Computed values

1. B2NP in R-3m: PBEsol near-Fermi-level density of states (DOS, window half-width ≈ 0.2 eV) 0.247 states/eV per atom